Simulation summary

According to hybrid DFT (HSE06), a neutral H vacancy (site 1 of 2) in K4H3Cl (Cmmm) (48-atom cell) has a theoretical widest gap near the Fermi level of 2.555 eV, a theoretical gap between filled and empty levels of 1.266 eV, a net spin moment of the cell of 1 μB and a largest spin moment on one atom of 0.024 μB.
At the DFT (r2SCAN) level, a Ca4ZnO5(100) slab (I4) (11.0 Å film) shows a surface energy of 1.02 J/m2.